Calculated properties

Cu4As [I4/m], +2.4% uniaxial strain along [110] by r2SCAN+D3(BJ) → volume per atom 12.3 Å^3/atom
tetragonal MoSbBi [I4/mmm, no. 139] by rVV10 → volume per atom 26.5 Å^3/atom
rhombohedral CuSnBiTe [R3m, no. 160] by PET-MAD-S 1.6 (machine-learned potential) → volume per atom 31.6 Å^3/atom
MgInAlS4 [I-4] by DFT-r2SCAN → volume per atom 24.1 Å^3/atom